Calculated properties

## A15 Mo3Al
GGA-PBEsol results
λ⟨ω²⟩: 206 meV²
logarithmically averaged phonon energy ħω_log: 24.8 meV